[r2SCAN+rVV10] bare (100)-oriented germanium surface with asymmetric dimers in a primitive (2×2) pattern, Al atom (bonded to 3 Cl, and to Ge of the surface) of intact adsorbed AlCl3, adsorbed at a surface density of 0.78 × 10¹⁴ per cm²: minimum Al–Cl bond length = 2.10 angstrom, maximum bond distance r_max(Al–Cl) = 2.29 angstrom, r(Al_ads–Ge_surf) = 2.49 angstrom, perpendicular height above the outermost heavy atom of the adsorbate-free substrate = 1.7 angstrom